formula & symmetry & system & functional & remark & formation energy from the elements [eV atom⁻¹] \\
\hline
Fe0.733Nb0.267B & Cmcm & random alloy & DFT (r2SCAN) & - & -0.31 \\
Ba$_6$Mo$_3$O$_{14}$ & P3 & - & r2SCAN+U & - & -2.67 \\
B$_{0.967}$Cr$_{0.033}$As & F$\bar{4}$3m & random solid solution & DFT (r2SCAN) & - & -0.06 \\
Cd$_{0.875}$V$_{0.125}$S & P6$_3$mc & random solid solution & r2SCAN+rVV10 & - & -0.78 \\
Ag$_3$As$_{0.5}$P$_{0.5}$O$_4$ & P$\bar{4}$3n & random solid solution & DFT (r2SCAN) & The cell didn't keep the structure that is given, since the atoms of one kind of site moved 0.28 Å together, so its values are those of a distorted form & -0.99 \\
Ga$_2$O$_6$Sr$_3$ & I4/mmm & - & DFT (r2SCAN) & - & -2.65 \\
Ag$_3$P$_6$Si$_3$Sn$_2$ & I$\bar{4}$3m & - & DFT (r2SCAN) & - & -0.17 \\
V$_{1.25}$Ru$_{0.75}$O$_5$ & Pmmn & random solid solution & r2SCAN+rVV10 & - & -1.87 \\